Computed values

| Crystal | Space group | Case | Method | Remark | Result |
|---|---|---|---|---|---|
| N on O's site in amorphous In-Ga-Zn oxide (In:Ga:Zn = 1:4:1) | - | charge +1, as N bonded to an O, with O bonded to Ga at 1.89 Å, In at 2.05 Å, and N bonded to Ga at 1.92 Å, Ga at 1.92 Å | r2SCAN | a learned potential made the glass | O–N bond length 1.512 Å; highest harmonic vibrational frequency of the defect atoms (host fixed) 801 cm-1; q_Bader of that O -0.95 e; q_Bader of that N -0.89 e |
| AlSb | F-43m | F on Sb's site | r²SCAN+rVV10 with HSE06 band edges | such peaks were too low in GaN | vertical emission energy for radiative hole capture by the -2 state 0.83 eV |
| 4H-SiC(0001), with one H on each top Si atom | - | reaction Si-H* + SiMe3(NMe2) → Si-SiMe3* + HNMe2 (ligand exchange on a hydrogen-ended surface), 0.98 nm² supercell | r²SCAN+rVV10 | not checked against measurements; on the hexagonally stacked one of this polytype's two terraces | ΔE_ads before reaction (negative if bound) -0.41 eV; reaction energy ΔE, separated reactants → separated products 0.83 eV; reaction energy from separated reactants to adsorbed products, before desorption 0.53 eV; energy required to desorb the gaseous product 0.30 eV |
| amorphous SiO2 surface with an OH density of 4.1 nm⁻² | - | etch step (*O)2SiF(OH) + HF(g) + NH3(g) → (*O)SiF2(OH) + *OH + NH3(g) (HF breaking the Si-O back bond, with NH3 as the proton's relay), Si site with initial d(Si–F) = 1.59 Å and d(Si–O) = 1.59, 1.61, 1.63 Å, 1.45 nm² supercell | rev-vdW-DF2//r²SCAN+rVV10 | not checked against measurements; a better way to the gas may need less; one patch of a glass that a learned potential made; one site of one small amorphous model; the reference surface relaxed to a lower form; the surface is metastable, as it has a lower form | E_des(product) 0.76 eV |
| monolayer WSe2 | - | etch step F2(g) → 2 F (together on 1 Se) (F2 breaking its F-F bond), 1.51 nm² supercell | r²SCAN+rVV10 | - | reaction ZPE change, ΔZPE_rxn (product minus separated reactants) 0.04 eV |
| isolated Ca⁰–Bi⁰ atom pair | - | lowest potential curve found, separated-atom asymptote set to zero | scalar-relativistic r²SCAN | not checked against measurements; lacks spin-orbit coupling, which matters here | interaction energy at a separation of 1.1 Å 138.2 eV; interaction energy at a separation of 1.2 Å 95.31 eV; interaction energy at a separation of 1.3 Å 66.13 eV; interaction energy at a separation of 1.4 Å 45.64 eV; interaction energy at a separation of 1.5 Å 31.39 eV; interaction energy at a separation of 1.6 Å 21.61 eV |
| bare (0001) face of ruthenium | - | HfCl4 adsorbed on a full inhibitor layer of 2,2,6,6-tetramethyl-3,5-heptanedione (enol) (bound by Hthd → C11H19O2* + ½ H2; 1.9 per nm²), surface cell area 1.57 nm² | r²SCAN+rVV10 | not checked against measurements | molecular adsorption energy (negative if bound) -0.52 eV |
| HF/a-InGaZnO4 (coverage 1.7 nm⁻², clean starting surface) | - | 1.16 nm² supercell | r²SCAN+rVV10 | a rebuilt layer, which a real surface needn't reach; one patch of a glass that a learned potential made | broken back-bond count per simulation cell 1 |
| adsorbate-free W (110) facet | - | C atom (in C4H12N2Sn; bonded to 3 H and N; one of 4 alike) of reacted Sn(NMe2)4 (split into C4H12N2Sn (on W) and 2 × C2H6N (on W)), at a coverage of 0.88/nm² | PBEsol ΔSCF on r²SCAN+rVV10 geometries | its lab check passed, but had no case like this; other products may be lower; the hole is probably overscreened in this small cell; a charge-transfer final state, so the main line may lie higher | C 1s binding energy (referenced to the Fermi level, calibrated to one measured line) 286.08 eV |
| gaseous Si(O)(OSiH3)2 | - | - | ωB97X-D3(BJ) | - | magnitude of the dipole moment 2.97 D |
| Si2H6* → SiH3SiH2* + H* on Rh(111) precovered with 6.0 Cl/nm² | - | supercell area of 1.01 nm² | harmonic transition-state theory on optB88-vdW//rev-vdW-DF2 | the same calculation in rev-vdW-DF2 missed its lab check on clean surfaces' barriers; the saddle has no imaginary mode on a rigid slab; the saddle is mainly another motion than the bond's breaking | common logarithm of the reaction probability per surface collision from the gas phase at 300 °C, layer blocking not included -0.2 |
| gaseous MoF4(OH)⁻ | - | triplet, anion of: tetrafluoro(hydroxo)molybdenum | ωB97X-D3(BJ) | - | widest F–Mo–O angle 119 ° |